Calculated properties

crystal; symmetry; system; functional; remark; total spin moment ms of the cell [Bohr magnetons]; largest atomic spin magnetic moment [Bohr magnetons]
Hf3ZrO8; Pmm2; F substituting for O (site 2 of 6), 1 in 16; PBEsol; doubtful: the moment doesn't fit the electron count, so bands are partly filled on this k-mesh; 0.790; 0.118
GaAl3O6; R3; neutral gallium vacancy (V_Ga), 40-site supercell; PBEsol; -; 3; 0.388
InTe; P6_3/mmc; neutral indium vacancy (V_In), 32-site supercell; PBE+D3(BJ); doubtful: the moment doesn't fit the electron count, so bands are partly filled on this k-mesh; 0.549; 0.035
MgZn3O4; Amm2; manganese at the zinc position (Mn_Zn) (site 1 of 2), 1 in every 12 substituted; AM05; -; 5; 4.484
Ge3Si3N8; Cc; antimony at the germanium position (Sb_Ge) (site 2 of 3), 1 in every 6 substituted; PBE; -; 0.999; 0.183
CaCdGeP2; P6_3mc; gold at the cadmium position (Au_Cd), 1 in every 6 substituted; PW91; doubtful; 0.305; 0.022
zinc-blende AlP; F-43m; neutral Al vacancy, 54-atom cell; PBEsol; doubtful: the moment doesn't fit the electron count, so bands are partly filled on this k-mesh; 1.25; 0.123
HfZr3O8; I-42m; yttrium at the zirconium position (Y_Zr) (site 1 of 2), 1 in every 6 substituted; PBE; -; 0.943; 0.108
W4SSe7; P3m1; neutral Se-on-W antisite (site 1 of 4), 36-atom cell; LDA; -; 0.001; 0.000
M'-YTaO4; -; neutral yttrium vacancy (V_Y), 24-site supercell; PBEsol; -; 3; 0.557
L10 NiCu; P4/mmm; platinum at the copper position (Pt_Cu), 1 in every 16 substituted; PBEsol; -; 3.689; 0.220
rutile-type SiO2; -; neutral silicon vacancy (V_Si), 24-site supercell; r2SCAN; doubtful: the moment doesn't fit the electron count, so bands are partly filled on this k-mesh; 3.876; 0.518
Bi2Te3; R-3m; neutral Bi vacancy, 35-atom cell; PBE+D3(BJ); doubtful: the moment doesn't fit the electron count, so bands are partly filled on this k-mesh; 0.707; 0.076
InGaPAs; R3m; neutral gallium vacancy (V_Ga), 28-site supercell; PBE; doubtful; 0.150; 0.015
rock-salt CdO; -; chromium at the cadmium position (Cr_Cd), 25% Cr doping; PBEsol+U; doubtful: the moment doesn't fit the electron count, so bands are partly filled on this k-mesh; 3.888; 3.453
Mn2SeTe; Cm; neutral selenium vacancy (V_Se), 32-site supercell; r2SCAN+rVV10; -; 0.000; 4.403